{"formula": "silanol-terminated SiO₂(101) in the α-cristobalite structure, αOH = 4.9 OH/nm² (single silanols only)", "case": "reaction O-Hf(MeCp)2(OMe)* + H2O → O-Hf(MeCp)2(OH)* + MeOH (co-reactant's ligand exchange; following O-H* + Hf(MeCp)2Me(OMe) → O-Hf(MeCp)2(OMe)* + CH4; the grafted Hf is bonded to one O of the surface), cell cross-section 1.63 nm² parallel to the surface", "xc": "ωB97M-V//r²SCAN+rVV10", "remark": "r2SCAN+rVV10 missed its lab check on barriers; a higher saddle may lie on the way", "activation barrier (from the adsorbed state) [eV]": 1.45, "transition-state energy (relative to the separated reactants) [eV]": 0.77, "reverse barrier (from the adsorbed products) [eV]": 0.86}
{"formula": "otherwise H-covered Si(110)", "case": "reaction Br* + H* → HBr(g) (recombinative desorption) at two top atoms that surface each other across a trough (Si-Br and Si-H), 1.25 nm² cell", "xc": "r²SCAN+rVV10", "remark": "this method missed its lab check on barriers; no saddle was found", "activation barrier [eV]": 3.17}